Simulation summary

In3GaS3Se3 in R3 (-2% biaxial strain in the (0001) plane) was studied in SCAN, where its computed VBM–CBM gap equals 0.0 eV.

Within PBEsol, Mg3TaRh4 in R-3m is found to have a lowest zone-centre optic mode frequency (negative when imaginary) of 111.1 cm-1, a phonon contribution to the basal-plane electrical resistivity at 300 K of 8.853 micro-ohm cm, a phonon-limited electrical resistivity ρ_c at 300 K of 11.80 micro-ohm cm, a λ_e-ph of 0.117 and an average distance an electron travels between collisions at 300 K of 21.52 nm.

Within SevenNet-0 (machine-learned potential), Mg2HgSSe2 in P3m1 is found to have an incompressibility of 44 GPa.

Within SCAN+rVV10, CsNaCdS2 in I-4m2 is found to have an average volume per atom of 27 Å3/atom.

Within HISS, MgAgNiAl in F-43m is found to have a computed VBM–CBM gap of 0.0 eV.

Rb3I2Cl in Cmcm was studied in optB88-vdW (remark: doubtful: it includes the strain energy of another functional's geometry), where its ΔH_mix relative to RbI (P63/mmc) and RbCl (P63/mmc) equals 22.46 meV atom⁻¹.

Within PBEsol, SrIn2O4 in Pnma (-3% biaxial strain in the (010) plane) (remark: without LO-TO splitting) is found to have a highest Γ-point phonon frequency of 616 cm-1.

HfTe2 in P-3m1 (at 1 GPa) was studied in LDA, where its lowest zone-centre optic mode frequency (negative when imaginary) equals 107.8 cm-1.

MgZnGeSe2S2 in C2 was studied in r2SCAN, where its average volume per atom equals 23 Å3/atom.

Within r2SCAN, ZrTi2O6 in Cm (at 5 GPa) is found to have a distance from zirconium to the furthest atom in its first coordination sphere of 2.330 angstrom and a volume change of -2.644 %.

Within DD-r2SCANH, Cs2ZnSnTe4 in I-42m is found to have a computed min. direct gap of 2.591 eV.

Ag2HfZn3 in P4/mmm (on the lattice of Mg2HfZn3) was studied in r2SCAN, where its mean nearest-neighbour distance equals 2.801 angstrom and its mean bond length between the Ag site and its 14 nearest neighbours equals 2.981 angstrom.

TaPdGe in P-62m was studied in optPBE-vdW, where its average volume per atom equals 16 Å3/atom.

Within MACE-MPA-0 (machine-learned potential), RuPdNi2Ge2 in P4mm is found to have an average volume per atom of 13 Å3/atom.

Within rVV10, YTeBr in Pmmn is found to have an incompressibility of 25 GPa.

Ba2CoZnO2Se2 in P3m1 was studied in SevenNet-0 (machine-learned potential) (remark: not the ground state), where its incompressibility equals 45 GPa.